Calculated properties

Cu2In3 (P-3m1) was studied in r2SCAN meta-GGA, where its crystallographic density D_x equals 8.135 g/cc, its average distance from each atom to its closest neighbor equals 2.717 Å, its unit cell dimension a equals 4.500 Å, its lattice parameter c equals 5.488 Å and its average distance from the Cu site to its 11 nearest neighbors equals 2.858 Å.

Within r2SCAN meta-GGA, Mg3Zn3S4Se2 (P4mm) is found to have a crystallographic density D_x of 4.291 g/cc, an average distance from each atom to its closest neighbor of 2.533 Å, a unit cell dimension a of 3.718 Å, a lattice parameter c of 15.54 Å and an average distance from the Zn site to its 6 nearest neighbors of 2.600 Å.

Within r2SCAN meta-GGA, cubic ScAlRu2 (Fm-3m, #225) is found to have a crystallographic density D_x of 7.694 g/cc, an average distance from each atom to its closest neighbor of 2.678 Å, a unit cell dimension a of 6.185 Å, an average distance d_avg from Sc to the 8 nearest atoms of 2.678 Å and an average distance d_avg from Al to the 8 nearest atoms of 2.678 Å.

tetragonal BaLa2Cd (P4mm, #99) was studied in r2SCAN meta-GGA, where its crystallographic density D_x equals 5.692 g/cc, its average distance from each atom to its closest neighbor equals 3.492 Å, its unit cell dimension a equals 3.975 Å, its lattice parameter c equals 9.738 Å and its average distance from the Cd site to its 13 nearest neighbors equals 3.693 Å.

YCuAs (P63/mmc) was studied in r2SCAN meta-GGA, where its crystallographic density D_x equals 6.662 g/cc, its average distance from each atom to its closest neighbor equals 2.578 Å, its unit cell dimension a equals 4.034 Å, its lattice parameter c equals 8.043 Å and its average distance from the Cu site to its 3 nearest neighbors equals 2.329 Å.

Within r2SCAN meta-GGA, tetragonal MnCo2AuN (P4/mmm, #123) is found to have a crystallographic density D_x of 10.91 g/cc, an average distance from each atom to its closest neighbor of 2.090 Å, a unit cell dimension a of 3.836 Å, a lattice parameter c of 3.969 Å and an average distance from the Au site to its 12 nearest neighbors of 2.744 Å.

Within HSE06 hybrid DFT, monoclinic Zn3CdS2Se2 (Cm, #8) is found to have a crystallographic density D_x of 4.809 g/cc, an average distance from each atom to its closest neighbor of 2.406 Å, a unit cell dimension a of 14.85 Å, a unit-cell parameter b of 4.008 Å, a lattice parameter c of 6.951 Å and a conventional unit cell angle β of 117.6 °.

Within GGA-PBEsol, orthorhombic K2SnGeTe4 (Fmm2, #42) is found to have a crystallographic density D_x of 3.841 g/cc, an average distance from each atom to its closest neighbor of 2.841 Å, a unit cell dimension a of 8.422 Å, a unit-cell parameter b of 10.41 Å, a lattice parameter c of 15.39 Å and an average distance from the K site to its 4 nearest neighbors of 3.399 Å.

Within r2SCAN meta-GGA, ZrTi3N4O2 (Amm2) is found to have a crystallographic density D_x of 3.576 g/cc, an average distance from each atom to its closest neighbor of 1.900 Å, a unit cell dimension a of 5.406 Å, a unit-cell parameter b of 5.410 Å, a lattice parameter c of 10.25 Å and an average distance d_avg from Zr to the 5 nearest atoms of 2.081 Å.

Within r2SCAN meta-GGA, rhombohedral LaPd2Si (R-3m, #166) is found to have a crystallographic density D_x of 7.826 g/cc, an average distance from each atom to its closest neighbor of 2.682 Å, a unit cell dimension a of 4.247 Å, a lattice parameter c of 15.48 Å and an average distance from the Si site to its 6 nearest neighbors of 2.529 Å.

rhombohedral Ba2LaTaSe6 (R-3, #148) was studied in r2SCAN meta-GGA, where its crystallographic density D_x equals 5.748 g/cc, its average distance from each atom to its closest neighbor equals 2.749 Å, its unit cell dimension a equals 7.733 Å, its lattice parameter c equals 17.88 Å and its Se-site bond distance averaged over the first neighbor shell equals 2.571 Å.

Within r2SCAN meta-GGA, rhombohedral Pd4Cu3 (R3, #146) is found to have a crystallographic density D_x of 10.77 g/cc, an average distance from each atom to its closest neighbor of 2.620 Å, a unit cell dimension a of 7.093 Å, a lattice parameter c of 6.541 Å and an average distance from the Pd site to its 12 nearest neighbors of 2.684 Å.

SrMg3Ga (Cmcm) was studied in r2SCAN meta-GGA, where its crystallographic density D_x equals 2.859 g/cc, its average distance from each atom to its closest neighbor equals 2.899 Å, its unit cell dimension a equals 6.568 Å, its unit-cell parameter b equals 12.48 Å, its lattice parameter c equals 6.528 Å and its average distance d_avg from Ga to the 4 nearest atoms equals 2.788 Å.

Within r2SCAN meta-GGA, PbGe (Imm2) is found to have a crystallographic density D_x of 7.317 g/cc, an average distance from each atom to its closest neighbor of 2.608 Å, a unit cell dimension a of 4.486 Å, a unit-cell parameter b of 13.36 Å, a lattice parameter c of 6.359 Å and an average distance from the Pb site to its 4 nearest neighbors of 2.837 Å.

Within r2SCAN meta-GGA, tetragonal KGeO3 (P4mm, #99) is found to have a crystallographic density D_x of 3.792 g/cc, an average distance from each atom to its closest neighbor of 1.973 Å, a unit cell dimension a of 3.465 Å, a lattice parameter c of 5.824 Å and an average distance from the Ge site to its 5 nearest neighbors of 1.836 Å.

cubic AuIn2 (Fm-3m, #225) (+0.5% biaxial strain parallel to (110)) was studied in r2SCAN meta-GGA, where its crystallographic density D_x equals 9.934 g/cc, its average distance from each atom to its closest neighbor equals 2.846 Å, its shortest In nearest-neighbour distance equals 2.846 Å, its d_max from In to its first coordination shell equals 2.855 Å and its lattice strain perpendicular to the (110) planes equals -0.652 %. In experiments on unstrained AuIn2 (Fm-3m), the density is 10.3 g/cm³.